formula & space group & method & result \\
\hline
C$_{6}$GeSi$_{5}$ & P-4m2 & r²SCAN+rVV10 & shear modulus 195 GPa; elastic modulus 453 GPa \\
(001) AsGe$_{2}$Zr$_{2}$ surface & Amm2 & r²SCAN & surface energy per unit area 0.67 J m⁻² \\
BaPt & Fm-3m & HSE & calculated smallest direct gap 0.44 eV; calculated band gap with SOC 0.35 eV \\
Ac3Pb4 & Cmcm & r²SCAN+rVV10 & net magnetic moment μ 0.00 μ_B/atom \\